Calculated properties

Calculations on RuTiAl (space group I4mm) (+4.5% shear strain between [110] and [001]) with PBEsol+DMFT yield a highest long-lived on-site d-electron moment in the paramagnetic (PM) phase of 0.298 μB, a max. d-shell μ_inst of 1.613 μB and a quasiparticle mass renormalization of 1.228.
With PBEsol+DMFT, we obtain for monoclinic V2CGe (space group C2/m, monoclinic) a highest long-lived on-site d-electron moment in the paramagnetic (PM) phase of 0.218 μB, a max. d-shell μ_inst of 1.806 μB and a quasiparticle mass renormalization of 1.231.
With PBEsol+DMFT, we obtain for monoclinic CuSnSeS2 (space group C2/m, monoclinic) (using the PdSnSeS2 cell parameters) a highest long-lived on-site d-electron moment in the paramagnetic (PM) phase of 0.044 μB, a max. d-shell μ_inst of 0.455 μB and a quasiparticle mass renormalization of 1.017.
Calculations on TiNb2CN2 (space group Cm) with PBEsol+DMFT yield a highest long-lived on-site d-electron moment in the paramagnetic (PM) phase of 0.162 μB, a max. d-shell μ_inst of 1.627 μB and a quasiparticle mass renormalization of 1.145.
Calculations on trigonal MoVSe2Te2 (space group P3m1, trigonal) with PBEsol+DMFT yield a highest long-lived on-site d-electron moment in the paramagnetic (PM) phase of 0.719 μB, a max. d-shell μ_inst of 1.959 μB and a quasiparticle mass renormalization of 1.709.
With PBEsol+DMFT, we obtain for Rb2CuBr3Cl (space group Amm2) (remark: not the ground state) a highest long-lived on-site d-electron moment in the paramagnetic (PM) phase of 0.065 μB, a max. d-shell μ_inst of 0.365 μB and a quasiparticle mass renormalization of 1.019.
With PBEsol+DMFT, we obtain for TiSiC2 (space group P63mc) (on the lattice of HfSiC2) a highest long-lived on-site d-electron moment in the paramagnetic (PM) phase of 0.037 μB and a max. d-shell μ_inst of 1.446 μB.
With PBEsol+DMFT, we obtain for Zr2Co2Ag (space group C2/m) a highest long-lived on-site d-electron moment in the paramagnetic (PM) phase of 0.238 μB, a max. d-shell μ_inst of 1.456 μB and a quasiparticle mass renormalization of 1.299.
Calculations on cubic manganese hexafluorozirconate ((001) in-plane biaxial strain of -1%) with PBEsol+DMFT yield a highest long-lived on-site d-electron moment in the paramagnetic (PM) phase of 4.911 μB and a max. d-shell μ_inst of 4.920 μB.
With PBEsol+DMFT, we obtain for LuNbSi (space group P4/nmm) a highest long-lived on-site d-electron moment in the paramagnetic (PM) phase of 0.096 μB, a max. d-shell μ_inst of 1.720 μB and a quasiparticle mass renormalization of 1.036.
Calculations on orthorhombic TaW3Ru2 (space group Cmm2, orthorhombic) with PBEsol+DMFT yield a highest long-lived on-site d-electron moment in the paramagnetic (PM) phase of 0.262 μB, a max. d-shell μ_inst of 1.589 μB and a quasiparticle mass renormalization of 1.227.
Calculations on monoclinic HfMnAu4 (space group C2/m, monoclinic) with PBEsol+DMFT yield a highest long-lived on-site d-electron moment in the paramagnetic (PM) phase of 3.930 μB and a max. d-shell μ_inst of 4.013 μB.
Calculations on Li2PdO2 (space group Immm) with PBEsol+DMFT yield a highest long-lived on-site d-electron moment in the paramagnetic (PM) phase of 0.014 μB and a max. d-shell μ_inst of 0.797 μB.
Calculations on orthorhombic MoAl2 (space group Pmmn, orthorhombic) with PBEsol+DMFT yield a highest long-lived on-site d-electron moment in the paramagnetic (PM) phase of 0.000 μB, a max. d-shell μ_inst of 1.744 μB and a quasiparticle mass renormalization of 1.062.
With PBEsol+DMFT, we obtain for tetragonal Hf2RuZn (space group P4/mmm, tetragonal) a highest long-lived on-site d-electron moment in the paramagnetic (PM) phase of 0.027 μB, a max. d-shell μ_inst of 1.470 μB and a quasiparticle mass renormalization of 1.040.
Calculations on Sc4HfTiIn6 (space group I4/mmm) (+0.75% biaxial strain in the (001) plane) with PBEsol+DMFT yield a highest long-lived on-site d-electron moment in the paramagnetic (PM) phase of 0.504 μB, a max. d-shell μ_inst of 1.685 μB and a quasiparticle mass renormalization of 1.090.